DFT results

formula	symmetry	system	method	result
CrMn2Si	Fm-3m	-	HSE12s	density of states within about 0.4 eV of the Fermi level 0.143 states/eV per atom
HfTaSe2Te2	P2/m	sheet, 3 layers	DFT-LDA	density of states within about 0.2 eV of the Fermi level 0.473 states/eV per atom
YbBi$_{2}$O$_{4}$I	P4/mmm	$\mathrm{Bi_{I}}^{0}$, 32-atom cell	DFT (PBEsol)	density of states within about 0.4 eV of the Fermi level 2.073 states/eV per atom
magnesium mercury zinc sulfide (Mg$_{2}$HgZn$_{3}$S$_{6}$)	Cm	$\mathrm{Sb_{Zn}}$ (site 3 of 3), 1 in 9	r2SCAN meta-GGA	net spin moment of the cell 1 μB; largest spin moment on one atom 0.343 μB